| Crystal | Space group | Theory | DOS near EF (about ±0.2 eV) [states/eV per atom] | Fermi-surface average of vF [10⁵ m/s] | Spin polarization ratio near the Fermi energy [%] | Largest local magnetic moment (spin contribution) [μ_B] |
|---|---|---|---|---|---|---|
| CoFe2Ni | P2/m | WC | 0.971 | 2.629 | -65.04 | 2.628 |